Computed values

At the r2SCAN meta-GGA level, tetragonal O3PbTi (P4mm, #99) shows a K0 of 73 GPa. When it is measured, the bulk modulus is 82.4 GPa (tetragonal perovskite, Birch-Murnaghan fit, K0' assumed 4.0, X-ray diffraction compression).
According to r2SCAN+rVV10, ordered Sn0.75Si0.25 (P-4m2, #115) has a K0 of 54 GPa.
According to r2SCAN meta-GGA, PuHgBi2 (P4/nmm) has a K0 of 53 GPa.
According to r2SCAN+U, brunogeierite (Fe2GeO4) has a K0 of 186 GPa. In the lab, it shows a bulk modulus of 196 GPa.
At the r2SCAN meta-GGA level, S4Sc4Se (C2/m, #12) shows a K0 of 73 GPa.
According to r2SCAN meta-GGA, TaW4 (R-3m) has a K0 of 297 GPa.
According to r2SCAN meta-GGA, Fe3Ge2Ho (P6_3/mmc, #194) has a K0 of 114 GPa.
At the r2SCAN meta-GGA level, CeCuNP (P4/nmm, #129) shows a K0 of 94 GPa.
At the r2SCAN meta-GGA level, CuSb4Sc2 (P-4m2, #115) shows a K0 of 76 GPa.
According to r2SCAN meta-GGA, F2Mg (Pa-3, #205) has a K0 of 116 GPa. Experimentally, it has a bulk modulus of 123 GPa (PdF2 type).
According to r2SCAN meta-GGA, Al3Ge2Lu3Pt (P-62m, #189) has a K0 of 106 GPa.
According to r2SCAN meta-GGA, Cd2InLiS4 (Pmn2_1, #31) has a K0 of 48 GPa.
According to r2SCAN meta-GGA, AlCHf3 (Cmcm, #63) has a K0 of 151 GPa.
At the r2SCAN meta-GGA level, CaCu4P3 (P4/mmm, #123) shows a K0 of 111 GPa.
At the r2SCAN meta-GGA level, In2SeSi (I-42d, #122) shows a K0 of 51 GPa.
At the r2SCAN meta-GGA level, Fe5GaGe2 (I4/mmm, #139) shows a K0 of 134 GPa.